First-principles data

PBEsol on HSE06 geometries predicts that a germanium-on-aluminum substitution next to an aluminum monovacancy (GeAl–VAl) in alpha-Al2O3 (charge 0, spin 1, about C1 symmetry, nucleus: Al with 6 O at 1.84 to 1.99 Å, 1.87 Å from the atom with the most spin, mean of 2 alike) (remark: the ground state is unsure) has a quadrupole coupling constant C_Q(²⁷Al) of -1.78 MHz and an atomic spin population (Voronoi partitioning) of -0.003 electrons.